Simulation summary

At the DFT (r2SCAN) level, a Zn atom (bonded to 4 O at 1.89 to 2.07 Å) in amorphous Ga-Zn mixed oxide with a molar Ga-to-Zn ratio of 1:1 (defect-free, quenched sample 6) (remark: such values missed their lab check; a learned potential made the glass) shows a ⁶⁷Zn NQCC (C_Q) of -23.3 MHz and a quadrupolar asymmetry parameter ηQ of 0.20.

At the HSE06 on r2SCAN geometries level, a Zn atom (bonded to 4 O; 3.02 Å from the defect) at an O vacancy holding two H (charge 0; as two H on metals; the missing O was bonded to 2 Ga and 1 Zn; nearest metals Ga at 1.8 Å, Ga at 1.9 Å, Zn at 2.5 Å, Ga at 2.6 Å and Zn at 3.2 Å) in In-Ga-Zn oxide (amorphous, 1:3:6 metal atomic ratio) (remark: such values missed their lab check; a learned potential made the glass) shows a ⁶⁷Zn NQCC (C_Q) of -27.9 MHz.

According to HSE06 on r2SCAN geometries, a Zn atom (bonded to 4 O at 1.88 to 2.16 Å) in In-Ga-Zn oxide (amorphous, 1:4:1 metal atomic ratio) (defect-free, quenched sample 5) (remark: such values missed their lab check; a learned potential made the glass) has a ⁶⁷Zn NQCC (C_Q) of 29.8 MHz.

At the LAK on r2SCAN geometries level, a Zn atom (bonded to 3 O and 1 H; to 4 O without the defect; 1.92 Å from the defect) at an O vacancy holding two H (charge 0; as two H on metals; the missing O was bonded to 1 Ga and 3 Zn; nearest metals Zn at 2.0 Å, Ga at 2.2 Å, Zn at 2.3 Å, Zn at 2.3 Å and Ga at 3.3 Å) in amorphous Ga-Zn mixed oxide with a molar Ga-to-Zn ratio of 1:2 (remark: such values missed their lab check; a learned potential made the glass) shows a ⁶⁷Zn NQCC (C_Q) of 38.3 MHz.

At the LAK on r2SCAN geometries level, a Zn atom (bonded to 4 O; 2.40 Å from the defect) at interstitial H (charge +1; as a hydroxyl; nearest metals Zn at 2.4 Å, Zn at 2.5 Å, Zn at 2.5 Å, In at 2.6 Å and In at 3.0 Å) in In-Ga-Zn oxide (amorphous, 2:1:2 metal atomic ratio) (remark: such values missed their lab check; a learned potential made the glass; includes a lasting rearrangement of the glass) shows a ⁶⁷Zn NQCC (C_Q) of 20.9 MHz.

According to HSE06 on r2SCAN geometries, a Zn atom (bonded to 4 O; 2.32 Å from the defect) at interstitial H (charge +1; as a hydroxyl; nearest metals Zn at 2.3 Å, Zn at 2.4 Å, In at 2.7 Å, Zn at 2.9 Å and Zn at 3.2 Å) in amorphous In-Zn mixed oxide with a molar In-to-Zn ratio of 1:3 (remark: such values missed their lab check; a learned potential made the glass; includes a lasting rearrangement of the glass) has a ⁶⁷Zn NQCC (C_Q) of 32.8 MHz.

At the DFT (r2SCAN) level, a Zn atom (neighbours O at 1.92, 1.95 and 1.98 Å; H at 1.76 Å; nearest metal Zn at 2.73 Å; 1.76 Å from the defect) at an O vacancy holding one H (charge +1; as H on metal; the missing O was bonded to 4 Zn; nearest metals Zn at 1.9 Å, Zn at 2.0 Å, Zn at 2.0 Å, Zn at 2.6 Å and In at 3.0 Å) in amorphous In-Zn mixed oxide with a molar In-to-Zn ratio of 1:5 (remark: such values missed their lab check; a learned potential made the glass) shows a ⁶⁷Zn NQCC (C_Q) of 18.7 MHz and a quadrupolar asymmetry parameter ηQ of 0.22.

According to LAK on r2SCAN geometries, a Zn atom (bonded to 4 O; to 5 O without the defect; 2.23 Å from the defect) at an O vacancy (charge +2; the missing O was bonded to 2 In and 2 Zn; nearest metals Zn at 2.2 Å, Zn at 2.2 Å, Ga at 2.7 Å, In at 2.8 Å and In at 2.9 Å) in In-Ga-Zn oxide (amorphous, 1:1:4 metal atomic ratio) (remark: such values missed their lab check; a learned potential made the glass) has a ⁶⁷Zn NQCC (C_Q) of -20.9 MHz.